Simulation summary

Sodium at the gallium position in GaN (charge +1, spin 3/2, about C3v symmetry, nucleus: Na with 4 N at 2.22 to 2.23 Å, part of the defect, 2.23 Å from the atom with the most spin) was studied in HSE06 hybrid DFT (remark: the isotropic part lacks core polarization), where its ²³Na A-tensor eigenvalue with the smallest absolute value equals -14.0 MHz, its ²³Na A-tensor eigenvalue with the second-largest absolute value equals -14.0 MHz and its A(²³Na) principal component of largest magnitude equals -19.7 MHz.